DFT results

Task: estimate the rev-vdW-DF2 result for CuInSi (I4mm).
Answer: unit cell dimension a 2.983 angstrom, lattice constant c 11.72 angstrom, crystallographic density D$_x$ 6.573 g/cm^3 and mean nearest-neighbor separation 2.664 angstrom

Task: estimate the MACE-MPA-0 (machine-learned potential) result for FeNiS4 (P2/m) (-1% uniaxial strain along [100]).
Answer: E$_{strained}$ − E$_{unstrained}$ 0.727 meV/atom and uniaxial tensile stress (negative in compression) -1.648 GPa

Q: What does PBEsol give for Zn2HfSnO6 (R3)?
A: The volume is 11.4 A^3/atom.

Q: What does PBEsol give for HfTaC2 (P4/mmm) (remark: without LO-TO splitting)?
A: The ω$_{max}$(Γ) is 654 cm^-1.

Task: estimate the PBEsol result for Al$_3$P$_2$As (P3m1) (biaxially strained by -2.4% in the (0001) plane).
Answer: unit cell dimension a 3.823 angstrom, lattice constant c 9.730 angstrom, crystallographic density D$_x$ 2.937 g/cm^3, mean nearest-neighbor separation 2.361 angstrom, shortest bond length from P to its first coordination sphere 2.352 angstrom and longest center-to-vertex distance in the P coordination polyhedron 2.367 angstrom

Q: What does r2SCAN give for MgCd$_5$S$_6$ (P31m)?
A: The electron band mass is 0.19 mₑ.

Q: What does PET-OMat-S (machine-learned potential) give for BaSrTi$_2$O$_6$ (I4mm) (biaxially strained by -1% in the (100) plane)?
A: The E$_{strained}$ − E$_{unstrained}$ is 2.007 meV/atom and the half-trace of the in-plane stress tensor (compression negative) is -2.521 GPa.

Task: estimate the r2SCAN result for K$_2$BiNbO$_6$ (Pmm2) (using the K$_2$TaNbO$_6$ cell parameters).
Answer: N(E) within ~0.2 eV of E$_F$ 0.074 states/eV per atom